Computed values

reaction NiCp2* → Ni(cyclo[CCHCHCHCH])(Cp)* + H* on Si-terminated NiSi2(111) by RPBE//rev-vdW-DF2 (remark: this method puts whole depositions too far uphill) → surface reaction energy ΔE, each adsorbate in its own cell -0.49 eV